Calculated properties

r²SCAN gives V_O near the m-HfO$_{2}$(001)/a-SiO$_{2}$ interface (2.2 Å into the amorphous SiO2 from interface 1, total charge 0, reaction: Si-Si + H2 → Si-H + H-Si) (remark: one path at one site in one model; an end point may not be fully relaxed; may include a change elsewhere in the stack; not checked against measurements) an initial-state energy on the reaction path, measured from the bare neutral site and isolated H$_{2}$ of -0.03 eV.